Calculations on Co2RuSi3 in P4/mmm with DFT-PBEsol yield a volume of 11.1 Å³ per atom.

Calculations on MgCaO2 in Pmmn with DFT-PBEsol yield a volume of 11.5 Å³ per atom.